Computed values

Within HSE06, the carbon interstitial (C_i) in the vicinity of the SiO$_{2}$–4H-SiC(11$\bar{2}$0) interface (0.7 Å into the 4H-SiC from interface 2, bonded to 1 C + 3 Si at charge +2, bonded to 1 C + 3 Si at charge -2) (remark: one site in one model; includes a wider rearrangement of the stack; the defect moves or rebonds away from this site; not converged with the cell's size; its depth differs with its charge; this method missed its lab check) is found to have a U_eff (q = +1) of 0.80 eV and a U_eff (q = 0) of 1.86 eV.